formula, case, theory, result
gas-phase abstraction reaction of Br atoms with Sn(CH3)4 to give Sn(CH2)(CH3)3 and HBr, -, ωB97X-D3(BJ), C-H distance (reacting bond in the first reactant) 1.10 Å; C-H Mayer bond order (reacting bond in the first reactant) 0.95; Hirshfeld charge on the Sn in the first reactant 0.52 e; Hirshfeld charge on the C at the reaction site in the first reactant -0.26 e
the gas-phase abstraction Ru(dmbd)(CO)3 + Br → Ru(CH3C(CH2)C(CH2)CH2)(CO)3 + HBr, "dmbd: 2,3-dimethylbutadiene", ωB97X-D3(BJ), C-H distance (reacting bond in the first reactant) 1.10 Å; C-H Mayer bond order (reacting bond in the first reactant) 0.96; Hirshfeld charge on the Ru in the first reactant 0.29 e; Hirshfeld charge on the C at the reaction site in the first reactant -0.11 e